DFT results

HSE06 on r²SCAN geometries run on a-InGaZnO4 cooled at a rate of 270 × 10¹² K/s, In atom (bonded to 5 O; 3.32 Å from the defect) at an O vacancy holding one H (charge -1; as H on metal; the missing O was bonded to 2 In and 1 Ga; nearest metals Zn at 1.7 Å, In at 2.0 Å, In at 2.5 Å, Zn at 3.0 Å and Ga at 3.5 Å) (remark: such values missed their lab check, which had only other elements; a learned potential made the glass; it may ionize in a larger cell; metals trap two of the electrons, and in HSE06 such forms are almost never as stable as charge +1) finished: quadrupole coupling C_Q of ¹¹⁵In = 234 MHz